Calculated properties

rVV10 predicts that Cd2MnI5Cl in Cm (remark: doubtful) has an electron band mass of 0.35 m0.